Simulation summary

A sheet of InGaSe2 [P-3m1] (3 layers) was studied in revPBE+D3(BJ), where its calculated lowest direct bandgap equals 1.011 eV.
Within PET-MAD-S 1.6 (machine-learned potential), tetragonal Au2PdBi intermetallic [P4/mmm] is found to have an atomic volume of 19.5 Å³/atom.
Within GGA-PBEsol, a sheet of HgGeBrCl5 is found to have a formation energy per atom of -0.76 eV/atom.
Within r²SCAN+rVV10, Ga_Ge (next to 2 S and 1 Se) in monoclinic Ge4S2SeTe [Pm] (dopant: Ga, 6.25%) is found to have a calculated largest spacing between adjacent energy levels near the Fermi level of 0.516 eV and a calculated energy gap between occupied and unoccupied states of 0.000 eV.